DFT results

* triclinic Al12Sc3ZrHf4 (P1): DFT (r2SCAN) E_f -0.47 eV atom⁻¹
* Sc3Pd2Al2Ga2 (Pm): TPSS (remark: doubtful: it includes the strain energy of another functional's geometry) E_f -0.78 eV atom⁻¹
* tetragonal In2SbBi (I-42d): DFT-PBEsol E_f -0.01 eV atom⁻¹
* orthorhombic GeSe (Imm2): hybrid DFT (HSE06) E_f -0.15 eV atom⁻¹; vs experimental value: GeSe (Pnma): formation enthalpy = -0.26066 eV/atom (298.15 K)
* Mg2ScPd (F-43m): r²SCAN+rVV10 (remark: doubtful: it includes the strain energy of another functional's geometry) E_f -0.40 eV atom⁻¹
* rhombohedral Cu3KRb2As2 (R-3m): WC (remark: doubtful: it includes the strain energy of another functional's geometry) E_f -0.23 eV atom⁻¹
* monoclinic AlAu4Ag4 (Cm): SG4 (remark: doubtful: it includes the strain energy of another functional's geometry) E_f -0.12 eV atom⁻¹
* trigonal WHfC (P31m): DFT (LDA) (remark: doubtful: it includes the strain energy of another functional's geometry) E_f -0.47 eV atom⁻¹
* tetragonal WCs2OBr5 (I4mm): DFT (r2SCAN) E_f -1.62 eV atom⁻¹
* tetragonal Y2MgS3 (I4/mmm): hybrid DFT (HSE06) (remark: doubtful: it includes the strain energy of another functional's geometry) E_f -1.96 eV atom⁻¹
* rhombohedral Ni4Pd2Pt (R3m): MACE-MPA-0 (machine-learned potential) E_f 0.04 eV atom⁻¹
* cubic Ag4GeSb3 (Pm-3m): PET-OMat-S (machine-learned potential) E_f 0.25 eV atom⁻¹
* Cu2HgGeSSe3 (Cm): r²SCAN-L (remark: doubtful: it includes the strain energy of another functional's geometry) E_f -0.27 eV atom⁻¹
* rhombohedral Co8NbZr3 (R3m): PET-OMat-S (machine-learned potential) E_f -0.28 eV atom⁻¹
* tetragonal YLiS2 (I4_1/amd): DFT (r2SCAN) E_f -2.15 eV atom⁻¹
* orthorhombic GaAlZr6Se2 (Amm2): BLYP (remark: doubtful: it includes the strain energy of another functional's geometry) E_f -0.63 eV atom⁻¹
* purple plague (Al2Au): r²SCAN+SOC E_f -0.54 eV atom⁻¹; vs experimental value: formation enthalpy = -30.2 kcal/mol (298 K)
* tetragonal NiLaAs2 (P4/nmm): hybrid DFT (HSE06) (remark: doubtful: it includes the strain energy of another functional's geometry) E_f -1.01 eV atom⁻¹
* monoclinic BiNi2Hf2Sb (C2/m): DFT (r2SCAN) (remark: doubtful: it includes the strain energy of another functional's geometry) E_f -0.42 eV atom⁻¹
* tetragonal W2SrBaO8 (I-4m2): DFT (r2SCAN) E_f -2.83 eV atom⁻¹
* trigonal ZnPd2Y3 (P-3m1): hybrid DFT (HSE06) (remark: doubtful: it includes the strain energy of another functional's geometry) E_f -0.81 eV atom⁻¹
* monoclinic TiCuCsSe3 (P2_1/m): PET-OMAD-S (machine-learned potential) E_f -1.01 eV atom⁻¹
* Sr2SnSbP (Cm): DFT (r2SCAN) E_f -0.90 eV atom⁻¹
* ZnHgIn8Sb8Se2 (Cm): N12 (remark: doubtful: it includes the strain energy of another functional's geometry) E_f -0.09 eV atom⁻¹